{"formula": "amorphous mixed oxide of indium, gallium and zinc in the atomic proportions 5:1:6", "case": "Zn atom (bonded to 5 O; 2.65 Å from the defect) at an O vacancy holding two H (charge +2; as one H on metal and a hydroxyl; the missing O was bonded to 4 Zn; nearest metals Zn at 1.9 Å, Zn at 1.9 Å, Zn at 2.0 Å, Zn at 2.0 Å and Ga at 3.6 Å)", "xc": "DFT-r2SCAN", "remark": "not checked against measurements; a learned potential made the glass; without the cell's charged background, about 0.2 eV higher per unit of positive charge; with the core hole its sign may differ", "Zn 1s binding energy shift in the initial-state approximation, relative to the Zn mean in the pristine film [eV]": 0.24, "Zn 1s binding energy shift without final-state effects, relative to the same atom in the absence of the defect [eV]": 0.21}
{"formula": "α-Al₂O₃", "sg": "R3̄c", "case": "Cl–F defect pair (Cl_O–F_O), q = -1, S = 1/2, approximately C1 symmetry", "xc": "r2SCAN on HSE06 geometries", "remark": "this charge is never the stable one", "spin population summed over all Al atoms [electrons]": 0.69, "spin population summed over all Cl atoms [electrons]": 0.02, "spin population summed over all F atoms [electrons]": 0.05, "spin population summed over all O atoms [electrons]": 0.24}
{"formula": "SnSSe (S-Sn-Se from the bottom) on ZrS₂ at an upper-layer sliding of 1/6 of the long cell diagonal from AbC CaB stacking", "case": "sites lettered from the bottom, anions upper-case, strained to a shared lattice, AbC AbC at 1/3", "xc": "r2SCAN+rVV10", "remark": "not checked against measurements", "total energy relative to the AbC AbC-stacked bilayer [meV per unit cell]": 49.33, "perpendicular distance between facing atomic planes of neighbouring layers [Å]": 3.379, "electrostatic potential difference (vacuum above minus vacuum below) [mV]": 365.9}
{"formula": "baddeleyite-type HfO₂", "case": "Si–Y defect pair (Si_Hf–Y_Hf), charge 0, spin 1/2, about C1 symmetry, nucleus: Hf with 7 O at 2.05 to 2.23 Å, 2.16 Å from the atom with the most spin", "xc": "DD-PBE0 on HSE06 geometries", "remark": "a lower, rearranged state exists", "N↑ − N↓ in the atom's Voronoi cell [electrons]": -0.004}